Simulation summary

r2SCAN ΔSCF on r2SCAN+rVV10 geometries run on hydroxyl-covered monoclinic ZrO₂(1̄11) with a bridging OH density of 4.5 × 10¹⁴ cm⁻², C atom (bonded to 3 H and N; C-N 1.46 Å; one of 7 alike) of intact adsorbed Zr(NMe2)4, at a coverage of 0.75/nm² (remark: its lab check passed, but had no case like this; a bond of the surface opens) finished: EB(C 1s) (adsorbate-free surface E_vac = 0, calibrated to one experimental line) = 289.86 eV
PBEsol ΔSCF on r2SCAN+rVV10 geometries run on α-cristobalite SiO₂(101) with 4.9 Q³ silanols/nm², C atom (in a molecule with no bond to the surface; bonded to N and 3 C) of intact adsorbed tBuNH2, at a coverage of 0.61/nm² (remark: its lab check passed, but had no case like this) finished: EB(C 1s) (adsorbate-free surface E_vac = 0, calibrated to one experimental line) = 291.73 eV
PBEsol ΔSCF on r2SCAN+rVV10 geometries run on hydroxylated α-Al2O3(0001), with 15.3 bridging OH per nm², C atom (in a molecule with no bond to the surface; bonded to 2 H and 2 C) of intact adsorbed EtCOOH, coverage 0.73 per nm² finished: EB(C 1s) (adsorbate-free surface E_vac = 0, calibrated to one experimental line) = 290.31 eV
HSE06 ΔSCF on r2SCAN+rVV10 geometries run on Si(100)-(2×1) with two F atoms per dimer, one at each end, C atom (bonded to 3 H and Al; one of 2 alike) of intact adsorbed AlMe2Cl, at a coverage of 0.85/nm² (remark: its lab check passed, but had no case like this; at best metastable, as a reacted form is lower) finished: EB(C 1s) (adsorbate-free surface E_vac = 0, calibrated to one experimental line) = 289.11 eV
r2SCAN ΔSCF on r2SCAN+rVV10 geometries run on monoclinic HfO₂(1̄11) fluorinated to 18.3 F atoms/nm², C atom (bonded to 3 H and N; C-N 1.46 Å; one of 2 alike) of intact adsorbed Hf(NEtMe)4, at a coverage of 0.76/nm² (remark: its lab check passed, but had no case like this; the surface is metastable, as it has a lower form; a bond of the surface opens) finished: EB(C 1s) (adsorbate-free surface E_vac = 0, calibrated to one experimental line) = 291.16 eV
r2SCAN ΔSCF on r2SCAN+rVV10 geometries run on clean (0001) surface of β-Si₃N₄, C atom (bonded to H, 2 C and Zr) of intact adsorbed ZrCp(NMe2)3, at a coverage of 0.67/nm² (remark: its lab check passed, but had no case like this; the surface is metastable, as it has a lower form; partly dissociated, with a bond stretched by over 18%) finished: EB(C 1s) (adsorbate-free surface E_vac = 0, calibrated to one experimental line) = 289.18 eV
r2SCAN ΔSCF on r2SCAN+rVV10 geometries run on hydroxylated anatase TiO₂(001) surface (4.7 terminal OH/nm²), C atom (in C11H18OTi; bonded to 3 H and O) of the adsorbed product of the step O-H* + O-Ti(C5Me5)(OMe)2* → (O)2Ti(C5Me5)(OMe)* + MeOH (earlier: Ti(C5Me5)(OMe)3 binds at O-H and loses OMe as MeOH), at a coverage of 0.78/nm² (remark: its lab check passed, but had no case like this; the real surface's full reconstruction is left out; the product may have lower forms) finished: EB(C 1s) (adsorbate-free surface E_vac = 0, calibrated to one experimental line) = 291.81 eV
PBEsol ΔSCF on r2SCAN+rVV10 geometries run on bare wurtzite ZnO(10-10), C atom (in C5HF6O2; bonded to 3 F and C; one of 2 alike) of reacted hexafluoroacetylacetone (enol) (split into C5HF6O2 (on Zn) and H (on O)), coverage 0.75 per nm² (remark: its lab check passed, but had no case like this; other products may be lower) finished: EB(C 1s) (adsorbate-free surface E_vac = 0, calibrated to one experimental line) = 297.15 eV